First-principles data

- iron platinum (space group No. 166), (11-20) surface, 6.7 Å slab: PET-OMat-S (machine-learned potential) specific surface energy 2.10 J/m²
- MoSi2-type Au2Al (space group I4/mmm): DFT (LDA) average DOS within approximately ±0.2 eV of the Fermi level 0.234 states/eV per atom, Fermi-surface average of v_F 11.64 10⁵ m/s